Computed values

| formula | system | method | remark | ΔEB(Ga 2p) with respect to the pristine-film Ga average [eV] |
|---|---|---|---|---|
| amorphous GaZnO_x (Ga/Zn = 5/1) | Ga atom (neighbours O at 1.82, 1.84, 1.86 and 1.87 Å; nearest metal Zn at 2.76 Å; 3.96 Å from the defect) at an O vacancy (charge +2; the missing O was bonded to 2 Ga and 1 Zn; nearest metals Zn at 2.2 Å, Ga at 2.4 Å, Ga at 2.9 Å, Zn at 3.3 Å and Ga at 3.3 Å) | r2SCAN ΔSCF | not checked against measurements; a learned potential made the glass; includes a lasting rearrangement of the glass; without the cell's charged background, about 0.2 eV higher per unit of positive charge | 0.24 |